Calculated properties

Crystal, Functional, Remark, Defect segregation energy with respect to bulk NiAl (negative = bound) [eV]
diffusion of the pair of substitutional Pt and a vacancy on Ni sites along the Σ5 (310)[001] symmetric tilt grain boundary in CsCl-type NiAl, RPBE, not checked against measurements, -0.46